crystal & symmetry & functional & heat of formation [eV atom⁻¹] \\
\hline
AlGaSSe₂ & P4₃ & HSE06 & -0.87 \\